crystal & space group & case & functional & reverse tunneling current at V$_{R}$ = 0.3 V [log₁₀ of A/cm²] & zero-bias tunneling resistance [log₁₀ of Ω cm²] & peak forward tunneling current density [log₁₀ of A/cm²] \\
\hline
MgInAsSe & No. 156 & donors: 5, acceptors: 5, bias: 0.3 & Kwant, on bands from HSE06 with spin-orbit coupling & 5.5 & -5.5 & 4.1 \\
ordered In$_{0.25}$Ga$_{0.5}$Al$_{0.25}$As & No. 121 & donors: 5, acceptors: 5, bias: 0.3 & Kwant, on bands from HSE06 with spin-orbit coupling & 5.1 & -5.1 & 3.6 \\
Li3MgBiSe & R3m & donors: 10, acceptors: 10, bias: 0.3 & Kwant, on bands from HSE06 with spin-orbit coupling & 6 & -5.3 & 3.6 \\
CsMgZnBiSe & C2221 & donors: 10, acceptors: 10, bias: 0.3 & Kwant, on bands from HSE06 with spin-orbit coupling & 4.3 & -3.9 & 2.2 \\